Sn2Co2VTa [Pm]; r²SCAN; electron effective mass along a direction 3° from the reciprocal axis c* 0.55 m₀; electron effective mass along b 0.95 m₀; effective electron mass at 3° to the a direction 1.1 m₀
AlP3O9 [P-3c1]; r²SCAN; NN P–O separation 1.48 Å; NN Al–O separation 1.88 Å